| Compound | Symmetry | System | Method | Remark | Result |
|---|---|---|---|---|---|
| orthorhombic IrNbB₃ | Cmcm, No. 63 | - | PET-MAD-S 1.6 (machine-learned potential) | - | E_f -0.5 eV atom⁻¹ |
| trigonal LuH₃ | - | point defect Ba_Lu, 1/6 substitution | BEEF-vdW | - | substitution energy 3.3 eV |
| tetragonal In₄RbI₅ | I4/m, No. 87 | - | LDA | - | electron effective mass m* 0.34 m_0 |
| tetragonal AuIrHf₄ | P4/mmm, No. 123 | - | SevenNet-0 (machine-learned potential) | - | c44 18.36 GPa; ν_VRH 0.429; polycrystalline longitudinal elastic wave velocity v_l 3.232 km/s; polycrystalline transverse sound velocity 1.139 km/s; Θ_D (elastic) 142.6 K |
| hexagonal ZnAuNb₄C₂ | P6̄m2, No. 187 | neutral point defect Cᵢ, supercell size: 32 atoms | HSE06 | - | DOS within ~0.4 eV of E_F 0.340 states/eV per atom |
| orthorhombic In₄PdCe | Cmcm, No. 63 | (110) face, 4.4 Å thick film | BEEF-vdW | doubtful: differences from other cells or methods may come from unequal k-meshes, smearings or other settings | spin polarization near E_F 72.26 % |
| CuNiLa₂O₆ | - | (112̄0)-oriented slab, thickness ≈ 11 Å, N substituted for the outermost O | PBEsol | - | work function 5.2 eV |
| tetragonal AuY₅Se₄ | I4/m, No. 87 | - | PBEsol | - | lowest optical phonon frequency at Γ (imaginary shown as negative) 67.03 cm-1 |
| Nb2Ru3Al | P4/mmm | neutral Nb-on-Ru antisite (8-fold site), 24-atom cell, from the pure elements | HSE06 | doubtful: it includes the strain energy of another functional's geometry | defect formation enthalpy ΔH_f -0.4 eV |
| rhombohedral ZnCdSe₂ | R3m, No. 160 | neutral point defect V_Zn (site 2 of 2), 32-atom supercell, referenced to the pure elements | SCAN | doubtful: it includes the strain energy of another functional's geometry | defect formation enthalpy ΔH_f 3.5 eV |
| kotulskite (PdTe) | - | point defect P_Pd, 1/16 substitution | PBEsol | - | DOS within ~0.4 eV of E_F 0.518 states/eV per atom |
| monoclinic Ga₆Hg₂CdHf₃ | C2/m, No. 12 | - | LDA | - | DOS within ~0.4 eV of E_F 0.343 states/eV per atom |
| ScHfN | P3m1 | neutral Hf-on-Sc antisite, 27-atom cell, from the pure elements | r2SCAN | - | defect formation enthalpy ΔH_f 0.1 eV |
| tetragonal ZnAg₂SiTe₄ | I4̄, No. 82 | - | HSE06 | - | calculated widest band gap in the vicinity of the Fermi level 1.589 eV; calculated electronic gap between occupied and empty levels 1.589 eV |
| AgMnO2 | C2/m | (010) surface, 8.6 Å film | HSE06 | not the ground state | E_vac − E_CBM 3.2 eV |
| orthorhombic Al₆AgNiTi₄ | Imm2, No. 44 | - | HSEsol | - | DOS within ~0.4 eV of E_F 0.468 states/eV per atom |
| cubic NbBaO₃ | - | point defect Mn_Nb, doped with 25% manganese | HSE06 | - | DOS within ~0.4 eV of E_F 0.158 states/eV per atom; spin polarization near E_F -82.73 %; net magnetic moment of the simulation cell (spin only) 4 Bohr magnetons; maximum atom-resolved spin moment 4.387 Bohr magnetons |
| tetragonal AlCuNb | I4mm, No. 107 | (100) face, 5.7 Å thick film | r2SCAN | - | specific surface energy 2.3 J/m² |
| Zr2PS2 | R-3m | - | LDA | - | atomic volume 20 A^3/atom |
| monoclinic AgScP₂O₇ | C2, No. 5 | neutral point defect V_P, supercell size: 33 atoms | PBEsol | - | net magnetic moment of the simulation cell (spin only) 3 Bohr magnetons; maximum atom-resolved spin moment 0.513 Bohr magnetons |
| rhombohedral PtBa₄O₆ | R3̄c, No. 167 | point defect Rh_Pt, 1/4 substitution | r2SCAN | doubtful: the run may have ended in a false, metastable or unconverged electronic or spin state | calculated widest band gap in the vicinity of the Fermi level 1.986 eV; calculated electronic gap between occupied and empty levels 0.000 eV |
| MgHf3N | R-3m | - | AM05 | - | DOS within ~0.4 eV of E_F 0.514 states/eV per atom |
| trigonal MnLaSbO₆ | P312, No. 149 | (112̄0) face, 10.2 Å thick film | r2SCAN | - | net spin moment 0.3 μB/atom |
| orthorhombic Zn₂NI | Pnma, No. 62 | (100) face, 9.5 Å thick film | BEEF-vdW | doubtful: it includes the strain energy of another functional's geometry | specific surface energy 0.5 J/m² |
| monoclinic ZnNa₂GeO₄ | Pc, No. 7 | neutral point defect V_Na (site 2 of 2), supercell size: 32 atoms | r2SCAN | - | average nearest-neighbor outward relaxation at the defect site 0.130 angstrom; maximum atomic displacement in the host lattice 0.201 angstrom |
| monoclinic PtVHf₂Se₆Te₂ | Pm, No. 6 | - | r2SCAN+D3(BJ) | - | DOS within ~0.4 eV of E_F 0.331 states/eV per atom; spin polarization near E_F 48.53 %; maximum atom-resolved spin moment 1.680 Bohr magnetons; E_mix (ref. HfPtSe₃Te and HfVSe₃Te, both Pm) 1.884 meV per atom |
| monoclinic TaSn₂TiSe₃S₅ | Pm, No. 6 | - | SOGGA | doubtful: it includes the strain energy of another functional's geometry | E_mix (ref. TiSn₂TaS₈ and TiSn₂TaSe₈, both P2/m) 1.585 meV per atom |
| Ti2Si3 | Fmmm | Zr substituting for Ti (11-fold site), 1 in 12 | PBEsol | - | substitution energy -0.5 eV |
| monoclinic Zn₂SiF₈ | C2/m, No. 12 | (010) face, 9.7 Å thick film | PBEsol | - | E_vac − E_VBM 8.5 eV |
| cubic AlFeRuTi | F4̄3m, No. 216 | point defect Os_Ru, 1/8 substitution | vdW-DF-cx | - | DOS within ~0.4 eV of E_F 0.958 states/eV per atom; spin polarization near E_F -39.54 %; net magnetic moment of the simulation cell (spin only) 6.128 Bohr magnetons; maximum atom-resolved spin moment 0.867 Bohr magnetons |
| PdCoTiZr | - | (110)-oriented slab, film thickness ~8 Å, plane indexed on the ordered lattice | HSE06 | - | work function 3.8 eV |
| monoclinic YAc₃Cs₄Te₈ | C2/m, No. 12 | - | MACE-MPA-0 (machine-learned potential) | - | atomic volume 45 A^3/atom |